Task: estimate the r2SCAN+U result for ZnCr2GeO6 (space group R3, rhombohedral).
Answer: electron mass (in the ab plane) 1.7 m_e and electron mass (along c) 2.8 m_e

Q: What does DFT-r2SCAN give for RbGaAs2O7 (space group P-1, triclinic)?
A: The electron mass (at 15° from the normal to the ac plane) is 0.42 m_e, the electron mass (at 17° from [10−1]) is 0.44 m_e and the electron mass (at 14° from [101]) is 0.48 m_e.

Task: estimate the DFT-r2SCAN result for La3MnInS7 (space group P63, hexagonal).
Answer: electron mass (in the ab plane) 29 m_e and electron mass (along c) 1.8 m_e

Task: estimate the r2SCAN+U+rVV10 result for CsMnI2Cl (space group P4/mmm).
Answer: electron mass (in the ab plane) 0.27 m_e and electron mass (along c) 0.39 m_e

Q: What does r2SCAN+rVV10 give for C12H13N3O (space group P-1, triclinic)?
A: The electron mass (at 16° from the normal to the ab plane) is 5.4 m_e and the electron mass (at 9° from b) is 16 m_e.

Task: estimate the DFT-r2SCAN result for Tl2AlPu3O12 (space group C2/m, monoclinic).
Answer: electron mass (at 24° from [101]) 3.9 m_e, electron mass (along b) 5.5 m_e and electron mass (at 7° from [10−1]) 8.8 m_e

Task: estimate the r2SCAN+rVV10 result for BaAs2Se4 (space group Cc, monoclinic).
Answer: electron mass (at 7° from the normal to the ab plane) 0.78 m_e, electron mass (at 7° from a) 1.9 m_e and electron mass (along b) 4.4 m_e

Task: estimate the DFT-r2SCAN result for SrBiF5 (space group C2/c, monoclinic).
Answer: electron mass (at 12° from a) 0.68 m_e and electron mass (at 12° from the normal to the ab plane) 1.5 m_e

Task: estimate the r2SCAN+rVV10 result for SmErNCl3 (space group C2/m).
Answer: electron mass (along b) 1.1 m_e, electron mass (at 10° from a) 1.3 m_e and electron mass (at 10° from the normal to the ab plane) 4.1 m_e

Task: estimate the DFT-r2SCAN result for Dy5(BO3)2F9 (space group C2/c).
Answer: electron mass (at 3° from a) 0.95 m_e, electron mass (along b) 1.3 m_e and electron mass (at 3° from the normal to the ab plane) 1.4 m_e

Q: What does DFT-r2SCAN give for FrAl2F7 (space group P2/m, monoclinic)?
A: The electron mass (along b) is 0.44 m_e, the electron mass (along [101]) is 0.47 m_e and the electron mass (at 13° from [10−1]) is 0.53 m_e.

Task: estimate the r2SCAN+rVV10 result for Ac2PbAt2 (space group R-3m).
Answer: electron mass (in the ab plane) 0.28 m_e and electron mass (along c) 9.8 m_e